Within DFT (PBEsol), the (010) face of VS (vanadium sulfide) (Pnma) (7.9 Å film) is found to have a surface energy σ of 1.40 J/m2.

The (110) face of Bi2Ti2O7 (bismuth titanium oxide) (C2/m) (5.6 Å film) was studied in DFT (PBEsol), where its surface energy σ equals 0.71 J/m2.

Within HSE06 hybrid DFT, the (100) face of eta-O3U (10.4 Å film) is found to have a surface energy σ of 0.56 J/m2.

The (101) face of CaLa2Pd2 intermetallic (P4/mbm) (12.7 Å film) was studied in r²SCAN+SOC (remark: doubtful: it includes the strain energy of another functional's geometry), where its surface energy σ equals 0.98 J/m2.

Within r2SCAN meta-GGA, the (010) face of Ba6IrO2 (barium iridium oxide) (C2/m) (8.7 Å film) is found to have a surface energy σ of 0.35 J/m2.

The (110) face of ZrTaC (zirconium tantalum carbide) (C2/m) (6.1 Å film) was studied in PET-MAD-S 1.6 (machine-learned potential), where its surface energy σ equals 2.98 J/m2.

Within DFT (PBEsol), the (100) face of BaSr4Ca8 intermetallic (C2/m) (18.9 Å film) is found to have a surface energy σ of 0.53 J/m2.

Within HSE06 hybrid DFT, the (100) face of HfFe4Ge2 (hafnium iron germanide) (P4_2/mnm) (10.4 Å film) (remark: doubtful: it includes the strain energy of another functional's geometry) is found to have a surface energy σ of 1.52 J/m2.

Within r²SCAN+SOC, the (010) face of ordered Mg0.5Cd0.5S0.5Se0.5 (Pm) (14.6 Å film) (remark: doubtful: it includes the strain energy of another functional's geometry) is found to have a surface energy σ of 0.50 J/m2.

The (110) face of Hf2NbGa intermetallic (P4/mmm) (12.1 Å film) was studied in HSE06 hybrid DFT (remark: doubtful: it includes the strain energy of another functional's geometry), where its surface energy σ equals 1.95 J/m2.

Within PET-OMat-S (machine-learned potential), the (100) face of Ge2La2NSc2 (I4/mmm) (4.4 Å film) is found to have a surface energy σ of 1.00 J/m2.

Within r2SCAN meta-GGA, the (010) face of Cr2Fe intermetallic (Fmmm) (9.7 Å film) (remark: doubtful: the cells may be in different spin or electronic states, so their differences needn't come from the stated change) is found to have a surface energy σ of 2.85 J/m2.

The (110) face of Sr4Mg3Al intermetallic (P4/mmm) (11.4 Å film) was studied in r²SCAN+rVV10 (remark: doubtful: it includes the strain energy of another functional's geometry), where its surface energy σ equals 0.62 J/m2.

Within r²SCAN+SOC, the (100) face of Rh2In2Sn intermetallic (P4/mbm) (10.6 Å film) (remark: doubtful: it includes the strain energy of another functional's geometry) is found to have a surface energy σ of 1.23 J/m2.

Within HISS, the (001) face of NiAuSn3 intermetallic (P2_1/c) (8.4 Å film) (remark: doubtful: it includes the strain energy of another functional's geometry) is found to have a surface energy σ of 0.52 J/m2.

Within PET-OMAD-S (machine-learned potential), the (100) face of ordered PbSnS1.5Te0.5 (P-1) (6.9 Å film) (remark: doubtful: the cells may differ in a second way, such as a distortion that only some of them made, so their differences needn't come from the stated change) is found to have a surface energy σ of 0.60 J/m2.

Within PET-OMAD-S (machine-learned potential), the (110) face of IrIn3 intermetallic (Pnma) (13.9 Å film) is found to have a surface energy σ of 0.92 J/m2.

Within DFT (PBEsol), the (100) face of AlAsGa2N2 (Imm2) (6.8 Å film) is found to have a surface energy σ of 0.95 J/m2.

The (100) face of Fe8Co2Si (iron cobalt silicide) (C2/m) (20.6 Å film) was studied in r2SCAN meta-GGA (remark: doubtful: it includes the strain energy of another functional's geometry), where its surface energy σ equals 2.82 J/m2.

Within DFT (PBEsol), the (010) face of Au4CuGa intermetallic (Cmmm) (10.9 Å film) is found to have a surface energy σ of 0.99 J/m2.

Within MEAM (force field), the (001) face of FePt2 intermetallic (I4/mmm) (17.0 Å film) is found to have a surface energy σ of 2.23 J/m2.

The (010) face of MnCoAlB2 (manganese cobalt aluminum boride) (Amm2) (7.2 Å film) was studied in DFT (PBEsol), where its surface energy σ equals 3.31 J/m2.

The (110) surface of Ir3PtGa4 (P4/mmm) (6.2 Å film) was studied in HISS (remark: doubtful: it includes the strain energy of another functional's geometry), where its surface energy σ equals 1.94 J/m2.

Within r2SCAN meta-GGA, the (110) face of TiNiAg intermetallic (I4mm) (11.2 Å film) is found to have a surface energy σ of 1.72 J/m2.